Relaxed structures from a DFT study of the reaction O-H* + SiH3(NsBu2) → O-SiH3* + HNsBu2 (first ligand exchange; NsBu2 = di-sec-butylamido) on amorphous SiO2 with 4.1 OH per nm²

They can include metastable forms, forms that only their symmetry keeps from distorting, and reference structures, such as a clean host or a free molecule. Many lattices were held, and may come from another functional. Learned potentials proposed many of the starting structures, and made any amorphous part.

A slab (8 C, 33 H, 1 N, 60 O and 30 Si atoms), relaxed in r2SCAN+rVV10 with the first 34 atoms held:
132
Lattice="12.0481 0 0 -0.1842 12.0409 0 0 0 27.5" pbc="T T F"
H 6.495 8.504 6
H 1.397 2.37 6.221
H 5.891 4.253 6.189
H 11.44 11.547 6.235
O 0.269 11.591 6.618
O 0.771 2.226 6.933
O 8.161 3.645 7.092
H 10.633 4.226 7.212
Si 6.606 3.958 7.436
Si 6.571 8.685 7.449
Si 0.771 0.764 7.654
O 7.192 10.182 7.743
H 2.94 4.14 7.884
Si 9.444 3.98 8.027
O 5.941 2.668 8.148
O 7.549 7.546 8.092
O 5.076 8.57 8.086
O 2.237 0.405 8.21
O 6.488 5.182 8.481
O 9.145 0.083 8.704
O 11.695 0.874 8.784
O 9.067 5.368 8.81
O 3.884 10.753 8.875
O 9.703 2.679 8.951
Si 7.654 6.183 8.968
Si 7.948 10.878 9
Si 3.326 0.06 9.347
Si 10.2 1.178 9.301
Si 4.285 9.267 9.312
O 8.806 9.659 9.647
O 2.968 8.441 9.835
O 6.863 11.426 10.101
O 5.329 9.28 10.562
O 2.308 11.819 10.685
Si 3.027 4.3 9.329
O 3.039 5.897 9.451
O 4.471 1.162 9.66
Si 5.364 2.51 9.663
O 4.393 3.746 9.995
O 1.819 3.606 10.158
O 7.321 6.42 10.536
Si 2.851 7.017 10.568
O 6.541 2.594 10.786
O 10.351 1.102 10.904
Si 9.193 9.471 11.219
O 1.4 6.767 11.253
O 11.736 3.294 11.53
O 10.663 10.026 11.53
O 4.128 7.03 11.584
O 9.038 3.188 11.746
Si 1.304 3.326 11.671
O 9.006 7.957 11.714
Si 7.105 11.488 11.702
Si 10.457 2.386 11.899
Si 4.966 8.397 11.912
Si 7.618 2.427 11.984
Si 7.664 7.072 11.971
Si 2.003 0.288 12.141
O 7.973 0.851 12.07
O 8.159 10.345 12.109
O 1.953 1.924 12.216
O 0.32 11.812 12.391
O 6.409 7.984 12.498
O 1.697 4.585 12.653
Si 1.164 6.137 12.739
O 5.848 11.317 12.705
Si 11.388 10.625 12.847
O 3.987 9.256 12.865
O 7.953 6.028 13.16
O 2.759 11.62 13.264
O 10.716 1.884 13.401
O 11.713 6.155 13.352
O 0.175 9.374 13.436
O 7.11 2.782 13.477
O 1.95 7.231 13.666
O 10.308 11.304 13.885
Si 3.369 10.278 13.959
H 4.021 4.637 14.127
Si 1.147 8.474 14.379
H 7.995 10.326 14.382
Si 5.959 11.264 14.352
Si 10.311 0.776 14.501
H 5.734 4.54 14.536
H 4.935 6.106 14.451
H 4.039 2.123 14.723
Si 8.284 6.378 14.733
H 2.738 3.324 14.829
C 4.803 5.065 14.755
O 9.717 7.157 14.756
O 7.143 10.258 14.836
O 6.268 0.723 14.903
O 8.798 1.166 14.944
Si 7.354 1.913 14.851
Si 11.215 6.567 14.877
O 2.284 9.503 14.889
O 4.572 10.704 14.94
H 7.062 8.232 15.189
H 2.422 1.662 15.27
C 3.175 2.451 15.309
O 7.139 7.291 15.409
O 0.172 7.737 15.442
O 8.538 5.03 15.58
O 11.321 0.823 15.763
H 7.884 4.321 15.79
O 11.28 5.291 15.866
H 3.1 6.627 15.927
H 10.391 4.923 16.014
H 2.302 5.078 16
O 7.093 2.913 16.086
C 4.46 5.048 16.247
H 11.379 1.642 16.262
H 6.109 3.143 16.332
C 3.085 5.681 16.478
H 2.404 12.015 16.491
H 5.196 5.707 16.724
C 3.555 2.709 16.762
N 4.663 3.708 16.918
H 4.829 0.982 16.966
H 2.662 3.103 17.277
C 2.824 0.362 17.484
C 3.941 1.397 17.456
H 1.904 0.781 17.905
C 2.714 5.957 17.927
H 1.772 6.507 17.978
H 2.929 11.549 18.101
H 3.482 6.559 18.424
H 4.225 1.602 18.495
H 2.584 5.039 18.505
Si 5.281 3.839 18.58
H 5.969 5.144 18.679
H 6.26 2.764 18.85
H 4.208 3.751 19.601

A slab (8 C, 33 H, 1 N, 60 O and 30 Si atoms), relaxed in r2SCAN+rVV10 with the first 34 atoms held:
132
Lattice="12.0481 0 0 -0.1842 12.0409 0 0 0 27.5" pbc="T T F"
H 6.495 8.504 6
H 1.397 2.37 6.221
H 5.891 4.253 6.189
H 11.44 11.547 6.235
O 0.269 11.591 6.618
O 0.771 2.226 6.933
O 8.161 3.645 7.092
H 10.633 4.226 7.212
Si 6.606 3.958 7.436
Si 6.571 8.685 7.449
Si 0.771 0.764 7.654
O 7.192 10.182 7.743
H 2.94 4.14 7.884
Si 9.444 3.98 8.027
O 5.941 2.668 8.148
O 7.549 7.546 8.092
O 5.076 8.57 8.086
O 2.237 0.405 8.21
O 6.488 5.182 8.481
O 9.145 0.083 8.704
O 11.695 0.874 8.784
O 9.067 5.368 8.81
O 3.884 10.753 8.875
O 9.703 2.679 8.951
Si 7.654 6.183 8.968
Si 7.948 10.878 9
Si 3.326 0.06 9.347
Si 10.2 1.178 9.301
Si 4.285 9.267 9.312
O 8.806 9.659 9.647
O 2.968 8.441 9.835
O 6.863 11.426 10.101
O 5.329 9.28 10.562
O 2.308 11.819 10.685
Si 3.035 4.301 9.326
O 3.061 5.898 9.44
O 4.47 1.161 9.656
Si 5.369 2.507 9.663
O 4.395 3.742 9.996
O 1.819 3.617 10.153
O 7.32 6.418 10.536
Si 2.858 7.014 10.559
O 6.549 2.59 10.775
O 10.363 1.103 10.901
O 1.399 6.754 11.225
Si 9.184 9.469 11.22
O 11.735 3.297 11.523
O 10.657 10.026 11.518
O 4.126 7.033 11.585
O 9.044 3.19 11.741
Si 1.301 3.328 11.662
O 9.005 7.951 11.71
Si 7.109 11.495 11.704
Si 10.458 2.385 11.898
Si 4.969 8.399 11.911
O 8.001 0.851 12.037
Si 7.624 2.422 11.979
Si 7.665 7.065 11.973
Si 1.998 0.293 12.134
O 8.145 10.335 12.109
O 1.956 1.931 12.21
O 0.314 11.82 12.368
O 6.408 7.979 12.497
O 1.693 4.587 12.649
Si 1.154 6.139 12.713
O 5.854 11.36 12.719
Si 11.389 10.628 12.826
O 3.997 9.268 12.863
O 7.944 6.019 13.161
O 11.701 6.167 13.319
O 2.747 11.627 13.265
O 10.727 1.879 13.397
O 0.192 9.38 13.402
O 7.092 2.767 13.456
O 1.947 7.23 13.639
O 10.322 11.296 13.877
H 4.01 4.646 14.01
Si 3.373 10.288 13.953
H 4.955 6.112 14.25
H 5.735 4.54 14.393
Si 1.147 8.477 14.351
Si 5.956 11.319 14.37
Si 10.291 0.768 14.487
H 8.001 10.4 14.466
C 4.814 5.087 14.599
H 3.972 2.098 14.717
Si 8.276 6.356 14.742
O 9.702 7.164 14.736
H 2.728 3.365 14.801
Si 11.198 6.574 14.845
O 6.245 0.77 14.939
O 8.767 1.117 14.885
Si 7.356 1.966 14.884
O 2.29 9.494 14.876
O 7.124 10.295 14.859
O 4.563 10.733 14.938
H 7.06 8.223 15.169
H 2.355 1.742 15.336
C 3.143 2.497 15.309
O 7.125 7.285 15.405
O 0.166 7.738 15.41
O 8.519 5.028 15.601
O 11.279 0.828 15.773
H 7.895 4.222 15.787
O 11.261 5.292 15.828
H 3.144 6.693 15.77
H 2.345 5.155 15.93
H 10.361 4.932 15.967
O 7.14 2.993 16.057
C 4.507 5.151 16.09
H 11.218 1.607 16.331
H 5.597 3.37 16.307
C 3.143 5.772 16.361
H 5.269 5.802 16.532
H 2.666 0.042 16.558
C 3.578 2.797 16.733
N 4.728 3.794 16.79
H 4.877 1.101 16.994
H 2.749 3.269 17.274
C 2.877 0.479 17.535
C 3.987 1.522 17.473
C 2.816 6.119 17.806
H 1.889 6.696 17.847
H 1.946 0.906 17.921
H 2.983 11.701 18.197
H 3.608 6.725 18.258
H 2.67 5.235 18.431
H 6.246 5.242 18.402
H 4.267 1.772 18.504
Si 5.472 3.989 18.46
H 6.334 2.836 18.753
H 4.373 4.079 19.443

A slab (8 C, 33 H, 1 N, 60 O and 30 Si atoms), relaxed in r2SCAN+rVV10 with the first 34 atoms held:
132
Lattice="12.0481 0 0 -0.1842 12.0409 0 0 0 27.5" pbc="T T F"
H 6.495 8.504 6
H 1.397 2.37 6.221
H 5.891 4.253 6.189
H 11.44 11.547 6.235
O 0.269 11.591 6.618
O 0.771 2.226 6.933
O 8.161 3.645 7.092
H 10.633 4.226 7.212
Si 6.606 3.958 7.436
Si 6.571 8.685 7.449
Si 0.771 0.764 7.654
O 7.192 10.182 7.743
H 2.94 4.14 7.884
Si 9.444 3.98 8.027
O 5.941 2.668 8.148
O 7.549 7.546 8.092
O 5.076 8.57 8.086
O 2.237 0.405 8.21
O 6.488 5.182 8.481
O 9.145 0.083 8.704
O 11.695 0.874 8.784
O 9.067 5.368 8.81
O 3.884 10.753 8.875
O 9.703 2.679 8.951
Si 7.654 6.183 8.968
Si 7.948 10.878 9
Si 3.326 0.06 9.347
Si 10.2 1.178 9.301
Si 4.285 9.267 9.312
O 8.806 9.659 9.647
O 2.968 8.441 9.835
O 6.863 11.426 10.101
O 5.329 9.28 10.562
O 2.308 11.819 10.685
Si 3.032 4.299 9.328
O 3.053 5.897 9.445
O 4.47 1.161 9.658
Si 5.369 2.507 9.663
O 4.394 3.742 9.997
O 1.818 3.613 10.156
O 7.322 6.418 10.537
Si 2.856 7.015 10.563
O 6.552 2.592 10.773
O 10.365 1.103 10.901
O 1.401 6.76 11.238
Si 9.186 9.47 11.221
O 11.736 3.295 11.534
O 10.658 10.024 11.524
O 4.127 7.033 11.586
Si 1.302 3.326 11.667
O 9.007 7.952 11.711
Si 7.109 11.495 11.704
O 9.046 3.187 11.751
Si 10.459 2.381 11.905
Si 4.97 8.399 11.911
O 8.001 0.851 12.036
Si 7.623 2.422 11.979
Si 7.667 7.066 11.974
Si 2.001 0.289 12.136
O 8.147 10.336 12.11
O 1.956 1.927 12.214
O 0.32 11.812 12.378
O 6.409 7.978 12.498
O 1.699 4.586 12.652
Si 1.16 6.137 12.723
O 5.856 11.36 12.721
Si 11.391 10.622 12.835
O 3.998 9.266 12.864
O 7.95 6.024 13.166
O 11.709 6.161 13.335
O 2.755 11.627 13.266
O 10.729 1.868 13.402
O 0.191 9.372 13.411
O 7.082 2.767 13.453
O 1.954 7.225 13.653
O 10.325 11.29 13.886
H 4.011 4.788 14.022
Si 3.377 10.286 13.956
H 5.045 6.182 14.312
H 5.727 4.562 14.394
Si 1.152 8.473 14.361
Si 5.958 11.32 14.372
Si 10.283 0.763 14.492
H 8.006 10.408 14.46
C 4.841 5.156 14.623
H 3.968 2.161 14.665
H 2.761 3.463 14.736
Si 8.285 6.362 14.746
O 9.713 7.164 14.744
O 6.237 0.772 14.943
O 8.756 1.113 14.878
Si 7.347 1.968 14.882
Si 11.207 6.571 14.86
O 2.293 9.497 14.88
O 7.132 10.3 14.857
O 4.569 10.727 14.941
H 2.324 1.846 15.234
C 3.135 2.577 15.24
H 7.081 8.237 15.171
O 7.142 7.3 15.409
O 0.176 7.736 15.425
O 8.522 5.033 15.605
O 11.25 0.828 15.793
H 7.895 4.228 15.785
O 11.268 5.292 15.848
H 3.232 6.785 15.852
H 10.368 4.932 15.982
H 2.382 5.269 15.951
O 7.137 2.998 16.053
C 4.54 5.186 16.117
H 5.574 3.372 16.283
H 2.608 0.098 16.403
H 11.137 1.585 16.374
C 3.198 5.843 16.408
H 5.325 5.796 16.577
C 3.539 2.843 16.68
N 4.718 3.801 16.776
H 4.796 1.119 16.976
H 2.71 3.334 17.204
C 2.763 0.519 17.397
C 3.888 1.548 17.416
H 1.814 0.954 17.727
C 2.878 6.144 17.865
H 1.979 6.761 17.927
H 2.817 11.73 18.065
H 3.694 6.694 18.346
Si 5.474 3.92 18.45
H 6.319 5.126 18.411
H 4.116 1.776 18.464
H 2.688 5.242 18.45
H 6.264 2.711 18.718
H 4.382 4.057 19.435

A slab (8 C, 33 H, 1 N, 60 O and 30 Si atoms), relaxed in r2SCAN+rVV10 with the first 34 atoms held:
132
Lattice="12.0481 0 0 -0.1842 12.0409 0 0 0 27.5" pbc="T T F"
H 6.495 8.504 6
H 1.397 2.37 6.221
H 5.891 4.253 6.189
H 11.44 11.547 6.235
O 0.269 11.591 6.618
O 0.771 2.226 6.933
O 8.161 3.645 7.092
H 10.633 4.226 7.212
Si 6.606 3.958 7.436
Si 6.571 8.685 7.449
Si 0.771 0.764 7.654
O 7.192 10.182 7.743
H 2.94 4.14 7.884
Si 9.444 3.98 8.027
O 5.941 2.668 8.148
O 7.549 7.546 8.092
O 5.076 8.57 8.086
O 2.237 0.405 8.21
O 6.488 5.182 8.481
O 9.145 0.083 8.704
O 11.695 0.874 8.784
O 9.067 5.368 8.81
O 3.884 10.753 8.875
O 9.703 2.679 8.951
Si 7.654 6.183 8.968
Si 7.948 10.878 9
Si 3.326 0.06 9.347
Si 10.2 1.178 9.301
Si 4.285 9.267 9.312
O 8.806 9.659 9.647
O 2.968 8.441 9.835
O 6.863 11.426 10.101
O 5.329 9.28 10.562
O 2.308 11.819 10.685
Si 3.018 4.297 9.33
O 3.017 5.893 9.462
O 4.471 1.163 9.66
Si 5.364 2.513 9.665
O 4.386 3.747 9.993
O 1.808 3.593 10.15
O 7.312 6.425 10.532
Si 2.848 7.021 10.574
O 6.537 2.608 10.792
O 10.351 1.091 10.903
Si 9.192 9.469 11.218
O 1.4 6.793 11.27
O 11.731 3.273 11.542
O 10.67 10.01 11.512
O 4.129 7.032 11.584
Si 1.296 3.319 11.665
O 9 7.955 11.712
Si 7.106 11.489 11.704
O 9.046 3.18 11.754
Si 10.454 2.363 11.912
Si 4.964 8.401 11.913
Si 7.619 2.429 11.986
Si 7.658 7.071 11.968
Si 2.003 0.287 12.138
O 7.974 0.854 12.051
O 8.163 10.348 12.109
O 1.959 1.925 12.217
O 0.321 11.808 12.372
O 6.406 7.986 12.501
O 1.682 4.587 12.636
Si 1.155 6.138 12.742
O 5.853 11.331 12.715
Si 11.412 10.6 12.822
O 3.979 9.263 12.858
O 7.942 6.011 13.142
O 11.699 6.172 13.339
O 2.755 11.63 13.272
O 10.711 1.841 13.409
O 0.228 9.353 13.377
O 7.116 2.778 13.482
O 1.958 7.191 13.705
O 10.343 11.258 13.878
H 5.369 4.377 13.999
Si 3.365 10.28 13.959
H 3.641 4.755 14.143
H 4.847 6.039 14.262
Si 1.157 8.464 14.373
H 7.995 10.371 14.437
Si 5.949 11.294 14.366
Si 10.285 0.721 14.492
C 4.634 4.999 14.519
H 2.676 2.496 14.715
Si 8.279 6.341 14.719
O 9.692 7.159 14.738
O 6.211 0.765 14.91
O 8.75 1.055 14.877
Si 7.36 1.912 14.865
Si 11.196 6.586 14.864
O 2.287 9.497 14.889
O 7.131 10.295 14.862
O 4.566 10.707 14.939
H 7.025 8.164 15.197
H 2.095 4.017 15.412
O 7.106 7.221 15.401
O 0.141 7.768 15.423
O 8.562 4.992 15.542
H 4.926 2.849 15.56
C 2.31 2.973 15.631
O 11.224 0.795 15.807
H 7.927 4.25 15.764
H 1.363 2.498 15.889
O 11.283 5.315 15.855
C 4.747 4.837 16.027
H 10.403 4.918 15.989
O 7.159 2.923 16.074
H 3.919 0.804 16.182
H 5.762 5.135 16.31
H 3.881 6.72 16.308
N 4.662 3.343 16.414
H 11.015 1.455 16.473
H 1.499 0.487 16.659
H 2.755 5.438 16.668
C 3.305 2.777 16.764
C 3.797 5.744 16.802
C 3.493 1.289 17.068
C 2.213 0.575 17.479
Si 6.098 2.942 17.668
H 2.976 3.296 17.67
H 2.261 11.604 17.818
H 4.228 1.182 17.87
H 6.526 1.539 17.902
H 6.943 4.087 18.087
H 1.718 1.094 18.307
C 4.124 5.913 18.279
H 5.145 6.283 18.408
H 3.445 6.635 18.738
H 5.078 3.019 18.792
H 4.045 4.975 18.833

A slab (8 C, 33 H, 1 N, 60 O and 30 Si atoms), relaxed in r2SCAN+rVV10 with the first 34 atoms held:
132
Lattice="12.0481 0 0 -0.1842 12.0409 0 0 0 27.5" pbc="T T F"
H 6.495 8.504 6
H 1.397 2.37 6.221
H 5.891 4.253 6.189
H 11.44 11.547 6.235
O 0.269 11.591 6.618
O 0.771 2.226 6.933
O 8.161 3.645 7.092
H 10.633 4.226 7.212
Si 6.606 3.958 7.436
Si 6.571 8.685 7.449
Si 0.771 0.764 7.654
O 7.192 10.182 7.743
H 2.94 4.14 7.884
Si 9.444 3.98 8.027
O 5.941 2.668 8.148
O 7.549 7.546 8.092
O 5.076 8.57 8.086
O 2.237 0.405 8.21
O 6.488 5.182 8.481
O 9.145 0.083 8.704
O 11.695 0.874 8.784
O 9.067 5.368 8.81
O 3.884 10.753 8.875
O 9.703 2.679 8.951
Si 7.654 6.183 8.968
Si 7.948 10.878 9
Si 3.326 0.06 9.347
Si 10.2 1.178 9.301
Si 4.285 9.267 9.312
O 8.806 9.659 9.647
O 2.968 8.441 9.835
O 6.863 11.426 10.101
O 5.329 9.28 10.562
O 2.308 11.819 10.685
Si 3.019 4.297 9.329
O 3.016 5.893 9.461
O 4.47 1.164 9.66
Si 5.364 2.514 9.665
O 4.387 3.748 9.993
O 1.81 3.592 10.15
O 7.313 6.424 10.532
Si 2.848 7.021 10.574
O 6.537 2.609 10.791
O 10.35 1.09 10.902
Si 9.194 9.47 11.218
O 1.401 6.792 11.271
O 11.732 3.273 11.539
O 10.673 10.008 11.513
O 4.132 7.03 11.582
Si 1.298 3.318 11.666
O 9.001 7.955 11.711
Si 7.107 11.489 11.704
O 9.047 3.18 11.753
Si 10.455 2.363 11.911
Si 4.965 8.401 11.912
Si 7.619 2.431 11.986
Si 7.659 7.072 11.968
Si 2.005 0.287 12.14
O 7.971 0.856 12.052
O 8.167 10.351 12.108
O 1.96 1.924 12.218
O 0.324 11.807 12.374
O 6.407 7.987 12.5
O 1.685 4.585 12.636
Si 1.158 6.137 12.743
O 5.854 11.326 12.714
Si 11.414 10.598 12.823
O 3.978 9.26 12.857
O 7.942 6.013 13.143
O 11.702 6.17 13.341
O 2.758 11.628 13.272
O 10.715 1.842 13.407
O 0.228 9.351 13.381
O 7.117 2.782 13.482
O 1.96 7.19 13.706
O 10.347 11.259 13.881
H 5.326 4.418 13.995
Si 3.367 10.278 13.959
H 3.611 4.828 14.196
H 4.847 6.084 14.307
Si 1.159 8.462 14.376
Si 5.952 11.292 14.365
Si 10.29 0.723 14.492
C 4.619 5.044 14.548
H 8.004 10.382 14.452
H 2.64 2.648 14.701
Si 8.28 6.347 14.72
O 9.695 7.161 14.737
O 6.215 0.764 14.905
O 8.754 1.056 14.875
Si 7.364 1.911 14.862
Si 11.198 6.585 14.865
O 2.288 9.497 14.89
O 7.135 10.295 14.864
O 4.57 10.703 14.938
H 7.036 8.178 15.198
O 7.11 7.234 15.398
O 0.145 7.765 15.426
H 4.929 2.87 15.54
H 2.037 4.095 15.529
O 8.558 5 15.548
C 2.287 3.044 15.659
O 11.228 0.801 15.808
H 7.925 4.257 15.765
H 1.359 2.522 15.902
O 11.281 5.313 15.856
H 3.757 0.826 15.999
C 4.77 4.846 16.048
H 10.399 4.922 15.995
O 7.163 2.921 16.073
H 5.796 5.12 16.311
N 4.671 3.346 16.405
H 3.948 6.737 16.397
H 11.013 1.462 16.471
H 2.806 5.466 16.748
H 1.409 0.604 16.849
C 3.313 2.782 16.752
C 3.856 5.751 16.867
C 3.487 1.278 16.961
C 2.258 0.586 17.534
H 4.329 1.098 17.635
Si 6.105 2.901 17.657
H 3.017 3.252 17.695
H 2.299 11.579 17.74
H 6.563 1.503 17.875
H 6.924 4.05 18.113
C 4.213 5.875 18.342
H 1.953 1.05 18.477
H 5.24 6.231 18.462
H 5.071 2.924 18.77
H 3.549 6.59 18.833
H 4.134 4.922 18.87

A slab (8 C, 33 H, 1 N, 60 O and 30 Si atoms), relaxed in r2SCAN+rVV10 with the first 34 atoms held:
132
Lattice="12.0481 0 0 -0.1842 12.0409 0 0 0 27.5" pbc="T T F"
H 6.495 8.504 6
H 1.397 2.37 6.221
H 5.891 4.253 6.189
H 11.44 11.547 6.235
O 0.269 11.591 6.618
O 0.771 2.226 6.933
O 8.161 3.645 7.092
H 10.633 4.226 7.212
Si 6.606 3.958 7.436
Si 6.571 8.685 7.449
Si 0.771 0.764 7.654
O 7.192 10.182 7.743
H 2.94 4.14 7.884
Si 9.444 3.98 8.027
O 5.941 2.668 8.148
O 7.549 7.546 8.092
O 5.076 8.57 8.086
O 2.237 0.405 8.21
O 6.488 5.182 8.481
O 9.145 0.083 8.704
O 11.695 0.874 8.784
O 9.067 5.368 8.81
O 3.884 10.753 8.875
O 9.703 2.679 8.951
Si 7.654 6.183 8.968
Si 7.948 10.878 9
Si 3.326 0.06 9.347
Si 10.2 1.178 9.301
Si 4.285 9.267 9.312
O 8.806 9.659 9.647
O 2.968 8.441 9.835
O 6.863 11.426 10.101
O 5.329 9.28 10.562
O 2.308 11.819 10.685
Si 3.01 4.296 9.329
O 3.003 5.891 9.464
O 4.474 1.163 9.662
Si 5.361 2.518 9.669
O 4.381 3.75 9.991
O 1.8 3.583 10.141
O 7.313 6.42 10.533
Si 2.844 7.022 10.576
O 6.522 2.625 10.819
O 10.338 1.083 10.903
Si 9.201 9.468 11.213
O 1.399 6.801 11.279
O 11.726 3.262 11.544
O 10.691 9.985 11.49
O 4.133 7.029 11.577
Si 1.295 3.311 11.66
O 8.997 7.956 11.709
Si 7.108 11.483 11.703
O 9.046 3.176 11.763
Si 10.453 2.351 11.915
Si 4.959 8.4 11.912
Si 7.617 2.436 12.001
Si 7.652 7.079 11.964
Si 2.007 0.283 12.14
O 7.949 0.858 12.063
O 8.187 10.362 12.106
O 1.953 1.917 12.205
O 0.329 11.789 12.368
O 6.406 7.999 12.494
O 1.681 4.581 12.619
Si 1.164 6.131 12.747
O 5.86 11.306 12.718
Si 11.441 10.559 12.801
O 3.971 9.259 12.856
O 7.936 6.034 13.154
O 11.707 6.163 13.348
O 0.258 9.313 13.346
O 2.762 11.625 13.27
O 10.708 1.815 13.409
O 7.172 2.773 13.533
O 1.974 7.17 13.715
O 10.368 11.199 13.864
Si 3.361 10.275 13.961
H 5.295 4.349 14.108
H 3.581 4.768 14.186
H 4.809 6.029 14.36
Si 1.175 8.444 14.374
H 8.004 10.357 14.45
Si 5.95 11.258 14.366
Si 10.334 0.66 14.475
C 4.561 4.992 14.606
H 2.876 2.169 14.698
Si 8.264 6.429 14.716
O 9.705 7.188 14.734
Si 7.42 1.821 14.84
O 6.239 0.727 14.921
O 8.785 0.947 14.861
Si 11.201 6.589 14.865
O 2.285 9.494 14.892
O 7.134 10.26 14.86
O 4.566 10.69 14.942
H 2.027 3.67 15.096
H 7.039 8.286 15.177
O 7.117 7.341 15.379
O 0.15 7.765 15.425
C 2.304 2.686 15.477
H 1.38 2.124 15.636
O 8.508 5.088 15.583
H 7.861 4.367 15.677
O 11.279 0.716 15.78
H 4.939 2.8 15.87
O 11.264 5.319 15.861
H 10.381 4.947 16.024
O 7.326 2.792 16.12
C 4.6 4.79 16.121
H 11.285 1.503 16.331
H 3.763 6.718 16.424
H 5.606 5.101 16.452
N 4.465 3.382 16.555
H 2.59 5.43 16.6
H 3.991 0.811 16.69
H 1.552 0.318 16.848
C 3.137 2.782 16.753
C 3.623 5.714 16.841
C 3.374 1.405 17.379
H 2.596 3.395 17.484
C 2.112 0.629 17.731
Si 7.2 2.668 17.784
H 6.36 1.516 18.153
H 3.977 1.556 18.28
H 8.588 2.417 18.253
H 6.737 3.959 18.316
C 3.832 5.76 18.349
H 2.176 11.765 18.292
H 1.445 1.23 18.36
H 4.832 6.138 18.582
H 3.745 4.768 18.799
H 3.104 6.417 18.83

A slab (8 C, 33 H, 1 N, 60 O and 30 Si atoms), relaxed in r2SCAN+rVV10 with the first 34 atoms held:
132
Lattice="12.0481 0 0 -0.1842 12.0409 0 0 0 27.5" pbc="T T F"
H 6.495 8.504 6
H 1.397 2.37 6.221
H 5.891 4.253 6.189
H 11.44 11.547 6.235
O 0.269 11.591 6.618
O 0.771 2.226 6.933
O 8.161 3.645 7.092
H 10.633 4.226 7.212
Si 6.606 3.958 7.436
Si 6.571 8.685 7.449
Si 0.771 0.764 7.654
O 7.192 10.182 7.743
H 2.94 4.14 7.884
Si 9.444 3.98 8.027
O 5.941 2.668 8.148
O 7.549 7.546 8.092
O 5.076 8.57 8.086
O 2.237 0.405 8.21
O 6.488 5.182 8.481
O 9.145 0.083 8.704
O 11.695 0.874 8.784
O 9.067 5.368 8.81
O 3.884 10.753 8.875
O 9.703 2.679 8.951
Si 7.654 6.183 8.968
Si 7.948 10.878 9
Si 3.326 0.06 9.347
Si 10.2 1.178 9.301
Si 4.285 9.267 9.312
O 8.806 9.659 9.647
O 2.968 8.441 9.835
O 6.863 11.426 10.101
O 5.329 9.28 10.562
O 2.308 11.819 10.685
Si 3.027 4.299 9.329
O 3.032 5.896 9.448
O 4.47 1.163 9.658
Si 5.365 2.511 9.663
O 4.396 3.75 9.993
O 1.822 3.597 10.158
O 7.319 6.419 10.534
Si 2.852 7.017 10.567
O 6.542 2.594 10.787
O 10.348 1.096 10.904
Si 9.198 9.469 11.217
O 1.403 6.77 11.255
O 11.738 3.283 11.527
O 10.672 10.015 11.521
O 4.135 7.026 11.576
O 9.041 3.181 11.746
Si 1.306 3.32 11.671
O 9.005 7.954 11.708
Si 7.106 11.482 11.702
Si 10.459 2.378 11.901
Si 4.963 8.398 11.91
Si 7.619 2.425 11.984
Si 7.661 7.074 11.966
Si 2.006 0.284 12.144
O 7.966 0.848 12.076
O 8.166 10.345 12.105
O 1.956 1.921 12.222
O 0.324 11.804 12.392
O 6.409 7.988 12.493
O 1.696 4.581 12.649
Si 1.168 6.134 12.738
O 5.85 11.299 12.702
Si 11.391 10.615 12.842
O 3.976 9.252 12.858
O 7.948 6.029 13.157
O 11.712 6.154 13.341
O 2.768 11.62 13.265
O 10.718 1.874 13.403
O 0.181 9.365 13.431
O 7.115 2.783 13.481
O 1.955 7.216 13.677
O 10.295 11.293 13.865
Si 3.369 10.274 13.959
H 4.997 6.03 14.211
Si 5.965 11.248 14.349
H 5.517 4.356 14.413
H 3.795 4.753 14.362
Si 1.151 8.467 14.38
H 8.014 10.337 14.381
Si 10.311 0.762 14.499
C 4.771 5.091 14.722
Si 8.278 6.407 14.723
O 9.719 7.168 14.737
Si 7.354 1.9 14.844
O 7.16 10.252 14.828
O 6.276 0.708 14.892
Si 11.212 6.568 14.863
O 2.283 9.501 14.888
O 4.582 10.68 14.937
O 8.803 1.173 14.95
H 4.093 2.054 15.187
H 7.092 8.294 15.161
O 7.144 7.35 15.375
O 0.168 7.732 15.437
O 8.511 5.07 15.595
O 11.321 0.773 15.755
H 7.863 4.356 15.791
O 11.267 5.286 15.845
H 2.577 1.482 15.88
H 3.948 7.248 15.878
H 2.767 3.959 15.968
H 10.377 4.93 16.015
C 3.524 1.976 16.116
O 7.084 2.904 16.087
C 4.776 5.324 16.231
H 11.438 1.577 16.269
H 6.136 3.157 16.298
H 2.753 6.087 16.412
H 5.771 5.692 16.511
C 3.78 6.433 16.593
C 3.296 3.356 16.716
H 4.084 1.331 16.801
H 0.545 3.273 16.853
N 4.598 4.042 16.976
H 1.063 1.684 17.496
C 1.012 2.756 17.701
C 2.401 3.33 17.958
C 3.917 6.982 18.005
H 3.27 7.852 18.147
H 4.947 7.297 18.201
H 2.306 4.355 18.334
H 6.643 4.566 18.456
H 0.367 2.898 18.572
Si 5.338 3.876 18.554
H 5.533 2.429 18.81
H 2.885 2.747 18.754
H 3.642 6.248 18.764
H 4.602 4.428 19.719
